Calculated properties

Sc₃In₂Al₃N₈ (P3m1, No. 156); GGA-PBEsol; calculated max. energy gap near EF 1.306 eV; calculated electronic gap between occupied and empty levels 1.306 eV
Ir₂ZnAl (Fm3̄m, No. 225), (110)-oriented surface, 6.3 Å slab; HISS+SOC; E_vac − EF 4.89 eV
Ba4SrSn3O12 (Im-3m), neutral O vacancy (next to 1 Sn), 40-atom cell, from the pure elements; MS1 (remark: doubtful: it includes the strain energy of another functional's geometry); defect formation energy -0.36 eV
Sc6Sb2As3Te (C2/m); GGA-PBEsol; average DOS within approximately ±0.4 eV of the Fermi level 0.297 states/eV per atom
Nb₃V₂C₂N₃ (P3m1, No. 156), Zr substituting for Nb (site 1 of 3), on 1 of 12 sublattice sites; optB88-vdW; average DOS within approximately ±0.4 eV of the Fermi level 0.537 states/eV per atom
Hf₃NiSi₃ (C2/m, No. 12), Ge substituting for Si (next to 7 Hf, 1 Ni and 1 Si), on 1 of 18 sublattice sites; r2SCAN meta-GGA; unit cell dimension a 9.736 angstrom; b-axis length 3.808 angstrom; lattice constant c 12.80 angstrom; doped-site bond distance d_avg, averaged over the 9 nearest neighbours 2.702 angstrom; volume change per atom 0.312 %
Ir₂PtNiAl₄ (P4mm, No. 99); GGA-PBEsol (remark: without LO-TO splitting); highest optical phonon frequency at Γ 432 1/cm
K2NiF4-type Sr₂VO₄, Ni substituting for vanadium, on 1 of 5 sublattice sites; GGA-PBEsol; average DOS within approximately ±0.4 eV of the Fermi level 0.257 states/eV per atom; near-EF spin polarization 55.54 %; total spin moment per cell 3.992 μB; largest single-site spin moment (m_max) 1.523 μB